Crystal  Case  Method  Remark  Segregation energy from the ninth atomic layer to the fourth atomic layer (under a dimer row) (negative if favourable) [eV]
clean Si(001)-(2×1) under +3.0% biaxial strain  neutral Bi atom on Si's site, slab model with a 2.51 nm² lateral cell  HSE06-D3(BJ)//r2SCAN+rVV10  r2SCAN+rVV10 missed its lab check; a bare dimer is flat rather than buckled in some state; includes a rearrangement of the surface; its electronic state is in doubt; on this stretched face a flat dimer may be lower; the reference has a trapped carrier, so it depends on that one's depth  -0.26